DFT results

Ir₂TaTi (110) (#123), 10.2 Å film by LDA => near-Fermi-level density of states (DOS, window half-width ≈ 0.2 eV) 0.756 states/eV per atom
Al₄NP₃ (#8), substitutional oxygen on the nitrogen site (O_N), 16.7% O by HSE06 => calculated largest Eg near the Fermi energy 1.394 eV, calculated energy separation between the highest filled and lowest empty states 0.000 eV